First-principles data

[PBEsol] thortveitite-type Mg₂As₂O₇ (C2/m), (110) slab, 5.1 Å film: EA = 4.24 eV
[LAK] orthorhombic AlGa₂As₂Sb (Imm2), (010) slab, 4.1 Å film: ionization potential (IP) = 5.09 eV